Computed values

Crystal, Space group, System, Method, Remark, Volume [Å³/atom]
gallium antimonide, -, +2.4% biaxial strain parallel to (110), MACE-MPA-0+D3(BJ) (machine-learned potential), -, 30
TaNb3Se8, P2/m, +0.5% biaxial strain in the (100) plane, r²SCAN, -, 23
monoclinic Cd6S5Se, Cm, +2% biaxial strain parallel to (001), GGA-PBEsol, -, 26
Fe7Co3Pd3Ni, P4mm, +2.4% biaxial strain in the (001) plane, MACE-MPA-0 (machine-learned potential), -, 13
rhombohedral Li2TaNbO6, R-3, +1.2% biaxial strain parallel to (0001), MACE-MPA-0 (machine-learned potential), -, 11
hexagonal Au4In, P-6m2, -, PET-OMat-S (machine-learned potential), doubtful: it relaxed to a cell whose proportions differ from the given one's by over 8%, 19
Al2B3N4P, Cm, at 4.5 GPa, LDA, -, 10
orthorhombic FeNi2, Cmmm, +0.75% biaxial strain parallel to (100), EAM (force field), -, 10